Simulation summary

- monoclinic La₄SiTeS₂ (P2/m, #10): r2SCAN+rVV10 permittivity at 633 nm (ε1) 2.4, permittivity at 633 nm (ε2) 6.0
- cubic NiSn₂ (Fm3̄m, #225): DFT-r2SCAN permittivity at 633 nm (ε1) -10, permittivity at 633 nm (ε2) 47
- tetragonal MgZr₄Cu (P4/mmm, #123): DFT-r2SCAN permittivity at 633 nm (ε1) -5.4, permittivity at 633 nm (ε2) 23
- YAu11In (C2/m): DFT-r2SCAN permittivity at 633 nm (ε1) -14, permittivity at 633 nm (ε2) 13